First-principles data

Within HSE06 hybrid DFT, oxygen vacancy with incorporated chlorine near the interface between amorphous HfO2 and the amorphous In2O3 beneath it (a-HfO2 side of interface 1, d = 1.0 Å) (remark: one site in one model; a lower structure may be missing; includes a wider rearrangement of the stack; not checked against measurements) is found to have a binding energy (positive if bound) relative to a free Cl atom (Fermi level at the VBM of amorphous In2O3) of 2.72 eV. near-interfacial V_O defect with one Cl atom added, a-SiO2 on a-InGaZnO4, model #2 (a-SiO2 side of interface 1, d = 0.4 Å) was studied in r2SCAN meta-GGA (remark: one site in one model; includes a wider rearrangement of the stack; not checked against measurements), where its binding energy (positive if bound) relative to a free Cl atom (charge +1 before and after) equals 4.55 eV, its binding energy (positive if bound) relative to a free Cl atom (Fermi level at the VBM of amorphous InGaZnO4) equals 3.70 eV, its binding energy (positive if bound) relative to a free Cl atom (Fermi level at mid-gap of amorphous InGaZnO4) equals 4.43 eV and its binding energy (positive if bound) relative to a free Cl atom (Fermi level at the CBM of amorphous InGaZnO4) equals 3.68 eV. Within HSE06 hybrid DFT, a Si dangling bond (backed by two N and one O) with added Cl near the interface of Si4O5N2 on Si(001) (a-Si4O5N2 side of interface 1, d = 1.9 Å) (remark: one site in one model; the site was built around H, so may be tight; a lower structure may be missing; not checked against measurements) is found to have a binding energy (positive if bound) relative to a free Cl atom (charge 0 before and after) of 4.35 eV, a binding energy (positive if bound) relative to a free Cl atom (Fermi level at the VBM of Si) of 3.22 eV, a binding energy (positive if bound) relative to a free Cl atom (Fermi level at mid-gap of Si) of 3.79 eV and a binding energy (positive if bound) relative to a free Cl atom (Fermi level at the CBM of Si) of 4.35 eV. oxygen vacancy with incorporated chlorine near the interface between amorphous Al2O3 and the amorphous InGa3Zn2O8 beneath it (a-InGa3Zn2O8 side of interface 1, d = 0.3 Å) was studied in HISS (remark: one site in one model; not checked against measurements), where its binding energy (positive if bound) relative to a free Cl atom (charge +1 before and after) equals 3.33 eV and its binding energy (positive if bound) relative to a free Cl atom (Fermi level at the CBM of amorphous InGa3Zn2O8) equals 2.20 eV. A Si dangling bond (backed by three Si, a centre of the Pb family) with added Cl near the interface of SiO2 on Si(001) (model 3) (0.9 Å into the Si from interface 1) was studied in r2SCAN meta-GGA (remark: one site in one model; the site was built around H, so may be tight; a lower structure may be missing; not checked against measurements), where its binding energy (positive if bound) relative to a free Cl atom (charge 0 before and after) equals 3.96 eV, its binding energy (positive if bound) relative to a free Cl atom (Fermi level at the VBM of Si) equals 3.96 eV, its binding energy (positive if bound) relative to a free Cl atom (Fermi level at mid-gap of Si) equals 3.96 eV and its binding energy (positive if bound) relative to a free Cl atom (Fermi level at the CBM of Si) equals 3.80 eV. Within r2SCAN meta-GGA, an In dangling bond (backed by two As and one O) with added Cl near the interface of HfO2 on In-terminated InAs(001) (0.2 Å into the InAs from interface 1, its upper cation-terminated (001) face against HfO2) (remark: one site in one model; the site was built around H, so may be tight; a lower structure may be missing; the passivant also bonds to other atoms; not checked against measurements) is found to have a binding energy (positive if bound) relative to a free Cl atom (charge 0 before and after) of 3.56 eV, a binding energy (positive if bound) relative to a free Cl atom (Fermi level at the VBM of InAs) of 2.84 eV, a binding energy (positive if bound) relative to a free Cl atom (Fermi level at mid-gap of InAs) of 2.84 eV and a binding energy (positive if bound) relative to a free Cl atom (Fermi level at the CBM of InAs) of 2.84 eV. Within r2SCAN meta-GGA, an O vacancy with added Cl near the interface of amorphous Al2O3 on amorphous InGaZnO4 (2.0 Å into the amorphous Al2O3 from interface 1) (remark: one site in one model; a lower structure may be missing; not checked against measurements) is found to have a binding energy (positive if bound) relative to a free Cl atom (Fermi level at the VBM of amorphous InGaZnO4) of 1.83 eV, a binding energy (positive if bound) relative to a free Cl atom (Fermi level at mid-gap of amorphous InGaZnO4) of 2.58 eV and a binding energy (positive if bound) relative to a free Cl atom (Fermi level at the CBM of amorphous InGaZnO4) of 3.34 eV. Within r2SCAN meta-GGA, a Ge dangling bond (backed by two Ge and one O) with added Cl near the interface of SiO2 on Ge(001) (0.6 Å into the Ge from interface 1) (remark: one site in one model; the site was built around H, so may be tight; a lower structure may be missing; not checked against measurements) is found to have a binding energy (positive if bound) relative to a free Cl atom (charge 0 before and after) of 2.84 eV, a binding energy (positive if bound) relative to a free Cl atom (Fermi level at the VBM of Ge) of 2.65 eV, a binding energy (positive if bound) relative to a free Cl atom (Fermi level at mid-gap of Ge) of 2.52 eV and a binding energy (positive if bound) relative to a free Cl atom (Fermi level at the CBM of Ge) of 2.39 eV. Within HSE06 hybrid DFT, a Si dangling bond (backed by two O and one Si) with added Cl near the interface of SiO2 on Si0.75Ge0.25(110) strained to Si (a-SiO2 side of interface 1, d = 1.4 Å) (remark: one site in one model; the site was built around H, so may be tight; a lower structure may be missing; not checked against measurements) is found to have a binding energy (positive if bound) relative to a free Cl atom (charge 0 before and after) of 4.04 eV, a binding energy (positive if bound) relative to a free Cl atom (Fermi level at the VBM of Si0.75Ge0.25) of 3.69 eV, a binding energy (positive if bound) relative to a free Cl atom (Fermi level at mid-gap of Si0.75Ge0.25) of 4.04 eV and a binding energy (positive if bound) relative to a free Cl atom (Fermi level at the CBM of Si0.75Ge0.25) of 4.04 eV. Within HSE06 hybrid DFT, a Si dangling bond with two Si back bonds and one O back bond near the Si(001)/Al2O3 interface after Cl addition (distance from interface 2 0.6 Å, within Si, underside (001) face adjoining Al2O3) (remark: one site in one model; the site was built around H, so may be tight; a lower structure may be missing; not checked against measurements) is found to have a binding energy (positive if bound) relative to a free Cl atom (charge 0 before and after) of 4.12 eV, a binding energy (positive if bound) relative to a free Cl atom (Fermi level at the VBM of Si) of 3.82 eV, a binding energy (positive if bound) relative to a free Cl atom (Fermi level at mid-gap of Si) of 4.07 eV and a binding energy (positive if bound) relative to a free Cl atom (Fermi level at the CBM of Si) of 3.50 eV. an O vacancy with added Cl near the interface of orthorhombic Hf0.5Zr0.5O2(100) on amorphous SiO2 (0.7 Å into the orthorhombic Hf0.5Zr0.5O2 from interface 1) was studied in HISS (remark: one site in one model; not checked against measurements), where its binding energy (positive if bound) relative to a free Cl atom (charge +1 before and after) equals 3.20 eV, its binding energy (positive if bound) relative to a free Cl atom (charge 0 before and after) equals 2.85 eV, its binding energy (positive if bound) relative to a free Cl atom (Fermi level at the VBM of orthorhombic Hf0.5Zr0.5O2) equals -1.85 eV, its binding energy (positive if bound) relative to a free Cl atom (Fermi level at mid-gap of orthorhombic Hf0.5Zr0.5O2) equals 1.38 eV and its binding energy (positive if bound) relative to a free Cl atom (Fermi level at the CBM of orthorhombic Hf0.5Zr0.5O2) equals 3.01 eV. Within r2SCAN meta-GGA, an As dangling bond (backed by one As, one Ga and one In) with added Cl near the interface of Al2O3 on As-terminated In0.5Ga0.5As(001) (0.9 Å beneath the top (001) surface of In0.5Ga0.5As, As-terminated, in contact with Al2O3, interface 1) (remark: one site in one model; the carrier is trapped on other atoms nearby; the site was built around H, so may be tight; a lower structure may be missing; a nearby site is lower; a lower state of another sort isn't counted; not checked against measurements) is found to have a binding energy (positive if bound) relative to a free Cl atom (charge 0 before and after) of 2.77 eV. Within HSE06 hybrid DFT, an O vacancy with added Cl near the interface of amorphous HfO2 on amorphous InGaZn4O7 (0.6 Å into the amorphous InGaZn4O7 from interface 1) (remark: one site in one model; not checked against measurements) is found to have a binding energy (positive if bound) relative to a free Cl atom (charge +1 before and after) of 3.83 eV. a C dangling bond with three Si neighbors and an added Cl atom near the polar 4H-SiC/SiO2 interface (0.9 Å into the 4H-SiC from its (000-1) carbon-face interface with SiO2 (interface 2)) was studied in HSE06 hybrid DFT (remark: one site in one model; the site was built around H, so may be tight; a lower structure may be missing; not checked against measurements), where its binding energy (positive if bound) relative to a free Cl atom (charge 0 before and after) equals 2.26 eV, its binding energy (positive if bound) relative to a free Cl atom (Fermi level at the VBM of 4H-SiC) equals 2.26 eV, its binding energy (positive if bound) relative to a free Cl atom (Fermi level at mid-gap of 4H-SiC) equals 2.26 eV and its binding energy (positive if bound) relative to a free Cl atom (Fermi level at the CBM of 4H-SiC) equals 0.97 eV. a complex of Cl with a Si dangling bond (back-bond atoms: Ge, O, Si) near the interface of HfO2/SiO2 on Si0.75Ge0.25(001) held at the in-plane lattice constant of Si (0.6 Å deep in Si0.75Ge0.25, from interface 1 at its top (001) face bordering SiO2) was studied in HISS (remark: one site in one model; the site was built around H, so may be tight; a lower structure may be missing; not checked against measurements), where its binding energy (positive if bound) relative to a free Cl atom (charge 0 before and after) equals 3.83 eV, its binding energy (positive if bound) relative to a free Cl atom (Fermi level at the VBM of Si0.75Ge0.25) equals 3.49 eV, its binding energy (positive if bound) relative to a free Cl atom (Fermi level at mid-gap of Si0.75Ge0.25) equals 3.83 eV and its binding energy (positive if bound) relative to a free Cl atom (Fermi level at the CBM of Si0.75Ge0.25) equals 3.83 eV. a Si dangling bond (backed by three N) with added Cl near the interface of SiO2 on Si3N4 (a-Si3N4 side of interface 1, d = 6.8 Å) was studied in HISS (remark: one site in one model; a nearby site is lower; a lower state of another sort isn't counted; the site was built around H, so may be tight; a lower structure may be missing; not checked against measurements), where its binding energy (positive if bound) relative to a free Cl atom (charge 0 before and after) equals 3.67 eV.